DFT results

crystal & symmetry & case & method & remark & result & expt. \\
\hline
BeHgZnCdS$_4$ & Cm & - & HSE & - & density 5.114 g/cm³; mean distance to the nearest neighbour 2.281 Å; lattice constant a 12.85 Å; lattice constant b 3.848 Å; lattice constant c 6.849 Å; β of the conventional cell 98.76 ° & - \\
FeCu$_2$Ga$_3$ & P4/mmm & - & GGA-PBEsol & - & density 8.637 g/cm³; mean distance to the nearest neighbour 2.519 Å; lattice constant a 2.939 Å; lattice constant c 8.728 Å; mean distance from the Cu site to its 8 nearest neighbours 2.573 Å & - \\
ScRhCoSi2 & F222 & - & r²SCAN & - & density 6.047 g/cm³; mean distance to the nearest neighbour 2.398 Å; lattice constant a 5.461 Å; lattice constant b 9.662 Å; lattice constant c 16.43 Å & - \\
ZrTaVMoS$_8$ & Pmm2 & - & r²SCAN+D3(BJ) & - & density 4.848 g/cm³; mean distance to the nearest neighbour 2.422 Å; lattice constant a 3.310 Å; lattice constant b 12.15 Å; lattice constant c 5.752 Å; mean distance from the V site to its 6 nearest neighbours 2.387 Å & - \\
MgSn$_3$ & Pm$\bar{3}$m & - & GGA-PBEsol & - & density 6.349 g/cm³; mean distance to the nearest neighbour 3.277 Å; lattice constant a 4.634 Å; mean distance from the Mg site to its 12 nearest neighbours 3.277 Å & - \\
RbAg$_2$AuS$_2$ & C2/m & C2/m ordering, 33% unlike pairs & HSE & - & density 5.022 g/cm³; mean distance to the nearest neighbour 2.567 Å; lattice constant a 10.18 Å; lattice constant b 6.174 Å; lattice constant c 11.84 Å; β of the conventional cell 90.84 ° & - \\
Al6Te2S & C2/m & - & GGA-PBEsol & - & density 4.013 g/cm³; mean distance to the nearest neighbour 2.630 Å; lattice constant a 12.52 Å; lattice constant b 3.717 Å; lattice constant c 8.059 Å; β of the conventional cell 97.39 ° & - \\
TaRu & Imma & - & r²SCAN & - & density 14.69 g/cm³; mean distance to the nearest neighbour 2.686 Å; lattice constant a 3.136 Å; lattice constant b 4.395 Å; lattice constant c 9.254 Å; mean distance from the Ta site to its 8 nearest neighbours 2.725 Å & TaRu (L1_0, P4/mmm): density 14.83 g/cm³ \\
RuWO$_5$ & C2/c & - & r²SCAN & - & density 7.028 g/cm³; mean distance to the nearest neighbour 1.879 Å; lattice constant a 8.323 Å; lattice constant b 6.327 Å; lattice constant c 7.283 Å; β of the conventional cell 115.9 ° & - \\
TiCo$_2$RuSi$_5$ & P3m1 & - & r²SCAN & - & density 5.405 g/cm³; mean distance to the nearest neighbour 2.330 Å; lattice constant a 3.905 Å; lattice constant c 9.472 Å; mean distance from the Ru site to its 8 nearest neighbours 2.449 Å & - \\
Eu2STe & Pmc21 & - & GGA-PBEsol & - & density 6.323 g/cm³; mean distance to the nearest neighbour 2.873 Å; lattice constant a 4.184 Å; lattice constant b 7.785 Å; lattice constant c 7.475 Å; mean distance from the Eu site to its first shell of neighbours 2.996 Å & - \\
Ti$_4$InC$_2$O & P$\bar{6}$m2 & - & r²SCAN & - & density 5.789 g/cm³; mean distance to the nearest neighbour 2.234 Å; lattice constant a 3.058 Å; lattice constant c 12.27 Å; mean distance from the In site to its 12 nearest neighbours 3.034 Å & - \\
MnCu$_3$Al$_2$ & P4/mmm & - & GGA-PBEsol & not the ground state & density 6.492 g/cm³; mean distance to the nearest neighbour 2.534 Å; lattice constant a 2.935 Å; lattice constant c 8.892 Å; mean distance from the Cu site to its first shell of neighbours 2.683 Å & - \\
Au$_3$Li$_7$ & C2/m & - & r²SCAN & - & density 6.974 g/cm³; mean distance to the nearest neighbour 2.662 Å; lattice constant a 14.25 Å; lattice constant b 4.151 Å; lattice constant c 5.482 Å; β of the conventional cell 110.1 ° & - \\
InAl$_5$As$_5$Sb & Cm & - & r²SCAN & - & density 4.167 g/cm³; mean distance to the nearest neighbour 2.484 Å; lattice constant a 13.68 Å; lattice constant b 4.123 Å; lattice constant c 11.66 Å; β of the conventional cell 115.3 ° & - \\
Ca$_3$Al$_3$Sn$_2$TaO$_{14}$ & P321 & - & HSE & - & density 4.740 g/cm³; mean distance to the nearest neighbour 1.899 Å; lattice constant a 8.222 Å; lattice constant c 5.048 Å; mean distance from the Ta site to its 6 nearest neighbours 1.995 Å & - \\
mu-Ta$_7$Ni$_6$ & - & - & r²SCAN & - & density 14.47 g/cm³; mean distance to the nearest neighbour 2.558 Å; lattice constant a 4.900 Å; lattice constant c 26.81 Å; mean distance from the Ni site to its 12 nearest neighbours 2.670 Å & - \\
ScCN2F & Cmcm & - & GGA-PBEsol & - & density 3.337 g/cm³; mean distance to the nearest neighbour 1.562 Å; lattice constant a 3.134 Å; lattice constant b 9.075 Å; lattice constant c 7.278 Å; mean distance from the Sc site to its 9 nearest neighbours 2.396 Å & - \\
NdRu2AsP & I4mm & - & GGA-PBEsol & - & density 8.923 g/cm³; mean distance to the nearest neighbour 2.501 Å; lattice constant a 4.073 Å; mean distance from the Nd site to its 22 nearest neighbours 3.418 Å & - \\
SrCaCoMoO$_6$ & P4$_2$/m & - & r²SCAN & - & density 5.293 g/cm³; mean distance to the nearest neighbour 2.047 Å; lattice constant a 5.420 Å; lattice constant c 8.086 Å & - \\
Al$_6$MoO$_{12}$ & R$\bar{3}$ & - & HSE & - & density 4.383 g/cm³; mean distance to the nearest neighbour 1.856 Å; lattice constant a 8.574 Å; lattice constant c 8.031 Å; mean distance from the Al site to its 7 nearest neighbours 2.053 Å & - \\
TiTaFeCo & F$\bar{4}$3m & biaxially strained by -3% in the (001) plane & GGA-PBEsol & - & density 10.94 g/cm³; mean distance to the nearest neighbour 2.571 Å; shortest distance from Ti to its first shell of neighbours 2.571 Å; longest distance from Ti to its first shell of neighbours 2.571 Å; strain normal to the (001) plane 4.345 % & - \\
FeAu$_4$Cu$_3$ & Pmmm & - & r²SCAN & - & density 14.56 g/cm³; mean distance to the nearest neighbour 2.681 Å; lattice constant a 2.781 Å; lattice constant b 4.606 Å; lattice constant c 9.205 Å; mean distance from the Fe site to its 12 nearest neighbours 2.807 Å & - \\
BaTiBi2 & Cmcm & - & r²SCAN & - & density 7.376 g/cm³; mean distance to the nearest neighbour 2.968 Å; lattice constant a 4.981 Å; lattice constant b 19.37 Å; lattice constant c 5.630 Å; mean distance from the Bi site to its first shell of neighbours 2.806 Å & - \\